Computed values

[r2SCAN-D4/SMD//B3LYP-D4 with no outer waters] [V(H2O)6]^3+ + C2O4^2- = [V(C2O4)(H2O)4]^+ + 2 H2O (aqueous), ligand, in any protonation state: oxalate (remark: the same calculation in ωB97M-V/SMD missed its lab check; the method's mean absolute error on like measurements is 10.1 log units): log K for binding at 25 °C = 26.8
[ωB97M-V/SMD//B3LYP-D4 with no outer waters] aqueous-phase ligand exchange [Ce(H2PO4)(H2O)7]²⁺ + H2PO4⁻ → [Ce(H2PO4)2(H2O)6]⁺ + H2O, ligand, in any protonation state: phosphate (remark: this method missed its lab check; the method's mean absolute error on like measurements is 9.3 log units): log K for binding at 25 °C = 8.7, ΔG° of reaction at 25 °C = -49.6 kJ/mol
[ωB97M-V/SMD//B3LYP-D4 with 12 explicit outer waters] aqueous-phase ligand exchange [Sc(H2PO4)(H2O)5]²⁺ + H2PO4⁻ → [Sc(H2PO4)2(H2O)4]⁺ + H2O, ligand, in any protonation state: phosphate (remark: this method missed its lab check; the method's mean absolute error on like measurements is 2.5 log units): log K for binding at 25 °C = 3.6, ΔG° of reaction at 25 °C = -20.7 kJ/mol
[r2SCAN-D4/SMD//B3LYP-D4 with 12 explicit outer waters] formation of the neutral complex [Co(C4H5NO4)(H2O)3] from [Co(H2O)6]²⁺ and C4H5NO4²⁻ with release of 3 H2O in aqueous solution, ligand, in any protonation state: L-aspartate (remark: the same calculation in ωB97M-V/SMD missed its lab check; the method's mean absolute error on like measurements is 2.9 log units): log K for binding at 25 °C = 15.3
[DLPNO-CCSD(T)/CBS//B3LYP-D4 plus ωB97M-V/SMD solvation with no outer waters] aqueous equilibrium [Sn(H2O)5]²⁺ + I⁻ ⇌ [SnI(H2O)5]⁺ (remark: the same calculation in ωB97M-V/SMD missed its lab check; the method's mean absolute error on like measurements is 9.5 log units; a structure keeps a stray imaginary mode): log K for binding at 25 °C = 4.8
[r2SCAN-D4/SMD//B3LYP-D4 with no outer waters] the aqueous equilibrium [Cd(H2PO4)(H2O)5]⁺ + H2PO4⁻ ⇌ [Cd(H2PO4)2(H2O)4] + H2O, ligand, in any protonation state: phosphate (remark: the same calculation in ωB97M-V/SMD missed its lab check; the method's mean absolute error on like measurements is 10.1 log units): log K for binding at 25 °C = 8.2
[r2SCAN-D4/SMD//B3LYP-D4 with 12 explicit outer waters] Ni(C5H7O2)(H2O)4+ + C5H7O2- = Ni(C5H7O2)2(H2O)2 + 2 H2O (in aqueous solution), ligand, in any protonation state: acetylacetonate (remark: the same calculation in ωB97M-V/SMD missed its lab check; the method's mean absolute error on like measurements is 2.9 log units): log K for binding at 25 °C = 8.3
[ωB97M-V/SMD//B3LYP-D4 with no outer waters] aqueous-phase ligand exchange [VO(H2O)5]²⁺ + NO3⁻ → [VO(NO3)(H2O)4]⁺ + H2O, ligand, in any protonation state: nitrate (remark: this method missed its lab check; the method's mean absolute error on like measurements is 9.3 log units): log K for binding at 25 °C = 2.9, ΔG° of reaction at 25 °C = -16.6 kJ/mol
[r2SCAN-D4/SMD//B3LYP-D4 with 12 explicit outer waters] [CuI(H2O)4]⁺ + I⁻ ⇌ [CuI2(H2O)3] + H2O in water (remark: the same calculation in ωB97M-V/SMD missed its lab check; the method's mean absolute error on like measurements is 2.9 log units): log K for binding at 25 °C = -0.7
[ωB97M-V/C-PCM//B3LYP-D4 with no outer waters] [Cr(C2H8NO)(OH)(H2O)4]³⁺(aq) + C2H7NO(aq) ⇌ [Cr(C2H7NO)(C2H8NO)(OH)(H2O)2]³⁺(aq) + 2 H2O, ligand, in any protonation state: ethanolamine (remark: the same calculation in ωB97M-V/SMD missed its lab check): log K for binding at 25 °C = 10.3
[LC-ωPBE-D3(BJ)/SMD//B3LYP-D4 with no outer waters] the aqueous equilibrium [Ce(H2O)9]⁴⁺ + C2H4O7P2⁴⁻ ⇌ [Ce(C2H5O7P2)(OH)(H2O)4] + 4 H2O, ligand, in any protonation state: 1-hydroxyethane-1,1-diphosphonate (remark: the same calculation in ωB97M-V/SMD missed its lab check; the method's mean absolute error on like measurements is 10.4 log units): log K for binding at 25 °C = 64.2
[ωB97M-V/SMD//B3LYP-D4 with no outer waters] aqueous equilibrium [Ga(C2O4)2(H2O)2]⁻ + C2O4²⁻ ⇌ [Ga(C2O4)3]³⁻ + 2 H2O, ligand, in any protonation state: oxalate (remark: this method missed its lab check; the method's mean absolute error on like measurements is 9.3 log units): log K for binding at 25 °C = 15.4, ΔG° of reaction at 25 °C = -87.7 kJ/mol